Computed values

Crystal & System & Functional & Remark & Result \\
\hline
amorphous In-Ga-Zn oxide (In:Ga:Zn = 1:3:6) & Zn atom (bonded to 4 O; 3.26 Å from the defect) at interstitial H (charge -1; as H on metal; nearest metals Zn at 1.7 Å, Zn at 1.7 Å, Zn at 3.1 Å, Zn at 3.1 Å and Zn at 3.3 Å) & r2SCAN & such values missed their lab check; a learned potential made the glass; usually not the lowest form at this charge & quadrupole coupling C_Q of ⁶⁷Zn 16.7 MHz; field-gradient asymmetry η 0.43 \\
a-Ga-Zn-O (cation ratio Ga:Zn = 1:5) & Zn atom (bonded to 4 O; 3.04 Å from the defect) at interstitial H (charge -1; as a hydroxyl; nearest metals Ga at 2.4 Å, Zn at 2.4 Å, Zn at 2.8 Å, Zn at 3.0 Å and Zn at 3.1 Å) & LAK on r²SCAN geometries & such values missed their lab check; a learned potential made the glass; metals trap two of the electrons, and in HSE06 such forms are almost never as stable as charge +1; includes a lasting rearrangement of the glass & quadrupole coupling C_Q of ⁶⁷Zn 20.6 MHz \\
amorphous In-Ga-Zn oxide (In:Ga:Zn = 5:1:6) & Zn atom (bonded to 4 O at 1.91 to 2.04 Å), defect-free, quenched sample 5 & r2SCAN & such values missed their lab check; a learned potential made the glass & quadrupole coupling C_Q of ⁶⁷Zn 16.7 MHz; field-gradient asymmetry η 0.39 \\
a-In–Ga–Zn–O with cation ratio In:Ga:Zn = 2:1:3 & Zn atom (bonded to 4 O; 3.33 Å from the defect) at an O vacancy holding one H (charge +1; as H on metal; the missing O was bonded to 2 In and 2 Zn; nearest metals Zn at 2.0 Å, In at 2.1 Å, In at 2.4 Å, Zn at 2.5 Å and Zn at 3.5 Å) & r2SCAN & such values missed their lab check; a learned potential made the glass & quadrupole coupling C_Q of ⁶⁷Zn 21.8 MHz; field-gradient asymmetry η 0.23 \\
a-In-Zn-O (cation ratio In:Zn = 1:1) & Zn atom (bonded to 4 O at 1.92 to 2.06 Å), defect-free, melt-quenched sample 7 & HSE06 on r²SCAN geometries & such values missed their lab check; a learned potential made the glass & quadrupole coupling C_Q of ⁶⁷Zn 21.6 MHz \\
a-In–Ga–Zn–O with cation ratio In:Ga:Zn = 3:1:1 & Zn atom (bonded to 4 O; to 5 O without the defect; 2.99 Å from the defect) at an O vacancy holding one H (charge -1; as H on metal; the missing O was bonded to 2 In and 2 Zn; nearest metals Zn at 1.9 Å, In at 2.2 Å, In at 2.3 Å, Zn at 2.3 Å and Zn at 3.0 Å) & LAK on r²SCAN geometries & such values missed their lab check; a learned potential made the glass; it may ionize in a larger cell; metals trap two of the electrons, and in HSE06 such forms are almost never as stable as charge +1 & quadrupole coupling C_Q of ⁶⁷Zn -18.4 MHz \\
a-In–Ga–Zn–O with cation ratio In:Ga:Zn = 2:1:2 & Zn atom (bonded to 5 O at 1.98 to 2.25 Å), defect-free, melt-quenched sample 6 & HSE06 on r²SCAN geometries & such values missed their lab check; a learned potential made the glass & quadrupole coupling C_Q of ⁶⁷Zn 15.1 MHz \\
a-In-Zn-O (cation ratio In:Zn = 1:2) & Zn atom (bonded to 6 O; to 5 O without the defect; 3.92 Å from the defect) at interstitial H (charge -1; as H on metal; nearest metals Zn at 1.7 Å, In at 2.0 Å, Zn at 2.7 Å, In at 2.8 Å and Zn at 2.9 Å) & LAK on r²SCAN geometries & such values missed their lab check; a learned potential made the glass; usually not the lowest form at this charge; includes a lasting rearrangement of the glass; the sign means little, as η is near 1 & quadrupole coupling C_Q of ⁶⁷Zn -11.0 MHz \\